When In4AlPSb4 [P4mm] (at 4 GPa) is calculated with PBEsol, the change in volume is -11.28 %.
When RhCuAl4 [P4/mmm] (at 5 GPa) is calculated with r²SCAN, the change in volume is -4.032 %.
When MgAl₂CGe [No. 156] (at a pressure of 6 GPa) is calculated with r²SCAN, the change in volume is -5.820 %.
When Hf₄CN₃ [No. 139] (at a pressure of 16 GPa) is calculated with r²SCAN, the change in volume is -5.020 %.
We ran PBEsol on ordered CsPbCl₁.₅Br₁.₅ [No. 115] (at a pressure of 2 GPa) and found that its change in volume is -7.088 %.
We ran PBE on LaBiGa2O6 [P4/mmm] (at 3 GPa) and found that its change in volume is -1.660 %.
When Ge₂SiC [No. 187] (at a pressure of 2 GPa) is calculated with rev-vdW-DF2, the change in volume is -11.35 %.
We ran PBE on ordered AlP₀.₅As₀.₅ [No. 160] (at a pressure of 1 GPa) and found that its change in volume is -1.296 %.
When lead tin titanium oxide (Pb₂SnTiO₆) [No. 99] (at a pressure of 12 GPa) is calculated with PBEsol, the change in volume is -6.836 %.
When VNb₂GeSi₅ [No. 107] (at a pressure of 6 GPa) is calculated with PBE, the change in volume is -3.383 %.
When intermetallic NbCu₂ [No. 181] (at a pressure of 1.5 GPa) is calculated with PBE, the change in volume is -0.707 %.
When intermetallic Ba₃Mg₂Bi₃ [No. 115] (at a pressure of 6 GPa) is calculated with PBE, the change in volume is -20.34 %.
We ran PBE+D3(BJ) on beta-gallium selenide [No. 194] (at a pressure of 0.5 GPa) and found that its change in volume is -1.667 %.
We ran PBEsol on ordered SrHf₀.₅Ti₀.₅O₃ [No. 123] (at a pressure of 12 GPa) and found that its change in volume is -5.710 %.
We ran PBEsol on TaNbCN [No. 156] (at a pressure of 7.5 GPa) and found that its change in volume is -2.108 %.
We ran PBEsol on tantalum niobium nitride (Ta₂NbN₃) [No. 189] (at a pressure of 8 GPa) and found that its change in volume is -2.310 %.
When intermetallic Be₂RuPt [No. 123] (at a pressure of 6 GPa) is calculated with PBEsol, the change in volume is -2.365 %.
When intermetallic Mo₃Re₇ [No. 156] (at a pressure of 7.5 GPa) is calculated with PBEsol, the change in volume is -2.067 %.
We ran PBE on Cd2OTe [P3m1] (at 4 GPa) and found that its change in volume is -7.282 %.
When Au4NCl [I-4m2] (at 8 GPa) is calculated with r²SCAN, the change in volume is -6.629 %.
We ran PBE on Pb₂TiSiO₆ [No. 123] (at a pressure of 7.5 GPa) and found that its change in volume is -3.673 %.
We ran r²SCAN on Mg3Cu2O4Cl2 [I4/mmm] (at 3 GPa) and found that its change in volume is -9.491 %.
When lead cadmium zinc selenide (PbCd₂ZnSe₄) [No. 156] (at a pressure of 3 GPa) is calculated with PBE, the change in volume is -6.428 %.
We ran PBEsol on TaSbO₅ [No. 107] (at a pressure of 5 GPa) and found that its change in volume is -3.858 %.
When calcium tantalum tin oxide (Ca₂TaSnO₆) [No. 123] (at a pressure of 5 GPa) is calculated with LDA, the change in volume is -2.776 %.
We ran PBE on Hf3BC2 [I4/mmm] (at 16 GPa) and found that its change in volume is -6.375 %.
We ran PBE on CuPt-ordered InGaSb2 [R3m] (at 3 GPa) and found that its change in volume is -6.102 %.
When molybdenum cobalt nickel phosphide (Mo₂CoNiP₂) [No. 189] (at a pressure of 3 GPa) is calculated with PBE, the change in volume is -1.180 %.
We ran PBE on molybdenum iron aluminum carbide (Mo₃Fe₃Al₂C₂) [No. 115] (at a pressure of 2 GPa) and found that its change in volume is -0.925 %.
When PbGeTi₂O₆ [No. 123] (at a pressure of 20 GPa) is calculated with PBEsol, the change in volume is -8.252 %.
We ran PBE on ordered Sn₀.₈Ge₀.₂Se₀.₂Te₀.₈ [No. 160] (at a pressure of 4.5 GPa) and found that its change in volume is -9.885 %.
We ran PBE on intermetallic Ti₆GaPb [No. 187] (at a pressure of 2 GPa) and found that its change in volume is -1.705 %.